We ran r²SCAN+rVV10 shifted to the HSE06 gap on the silver indium gallium selenide Ag3InGa8Se14 in #8 and found that its n_∞ is 2.65, its high-frequency dielectric constant ε_∞ is 7.04, its index of refraction n for 589 nm light is 2.90, its Δn (long-wavelength limit) is 0.010, its optical anisotropy Δn (589 nm) is 0.023 and its energy at which direct absorption first reaches 1 per micrometre is 2.63 eV.